First-principles data

## amorphous InGaZnO4 (cooled at 270 K/ps), Ga atom (bonded to 4 O; 3.66 Å from the defect) at an O vacancy holding one H (charge +1; as H on metal; the missing O was bonded to 2 In, 1 Ga and 1 Zn; nearest metals Ga at 1.8 Å, Zn at 2.2 Å, In at 2.6 Å, In at 2.8 Å and Ga at 3.3 Å)
DFT (r2SCAN) results
remark: not checked against measurements; a learned potential made the glass; without the cell's charged background, about 0.2 eV higher per unit of positive charge; with the core hole its sign may differ
Ga 1s BE shift (initial state only) vs. mean Ga BE of the defect-free film: 0.06 eV
Ga 1s binding energy shift in the initial-state approximation, relative to the same atom without the defect: 0.04 eV